compound, symmetry, case, theory, remark, result
VN, P-6m2, Ca on V's site, r2SCAN, a structure wasn't relaxed in its final electronic state, net Bader charge of calcium 1.23 e; Ca magnetic moment 0.06 μB; trace of the relaxation volume tensor 9.4 Å3; closest Ca-N contact 2.20 angstrom; closest Ca-V contact 2.66 angstrom
β-Ga2O3, C2/m, "Ca on Ga's site next to interstitial Ga, charge 0, on the Ga site with 6 O at 1.94 to 2.07 Å, atom: Ca with 6 O at 2.17 to 2.32 Å, part of the defect", r2SCAN, -, ground-state q_Bader(Ca) 1.56 e
extra Ca atom in borosilicate glass with four B to 15 Si, -, "charge state +1, ground-state site in each structural model, averaged over models", r2SCAN, the glass is a bond-switching model; charge or spin leaves the guest in some cells, Ca Bader charge 1.63 e; total magnetic moment 1 μB
baddeleyite-type HfO2, -, "Ca-S pair (Ca(Hf)–S(O)), charge -2, on the O site with 3 Hf at 2.04 to 2.14 Å, atom: Ca with 6 O at 2.20 to 2.43 Å and 1 S at 2.70 Å, part of the defect", r2SCAN, -, ground-state q_Bader(Ca) 1.55 e
RhAl, Pm-3m, "vacancy-mediated Ca diffusion, occupying the Rh lattice site, associated with a missing Rh atom", r2SCAN, -, QTAIM (Bader) net atomic charge of Ca at the saddle point 1.10 e; m_Ca at the TS 0 μB; relaxation volume ΔV_rel at the transition state 16.7 Å3; d_min(Ca-Al) at the TS 2.71 angstrom; d_min(Ca-Rh) at the TS 2.94 angstrom
Nb4N3, I4/mmm, "vacancy-mediated Ca diffusion, occupying the Nb lattice site, associated with a missing Nb atom", r2SCAN, -, QTAIM (Bader) net atomic charge of Ca at the saddle point 1.30 e; m_Ca at the TS 0 μB; relaxation volume ΔV_rel at the transition state 3.2 Å3; d_min(Ca-N) at the TS 2.25 angstrom
TiSi2, Cmcm, Ca substituting for Ti (Ca(Ti)), r2SCAN, -, net Bader charge of calcium 1.08 e; Ca magnetic moment 0 μB; trace of the relaxation volume tensor 13.4 Å3; closest Ca-Si contact 2.66 angstrom; closest Ca-Ti contact 3.29 angstrom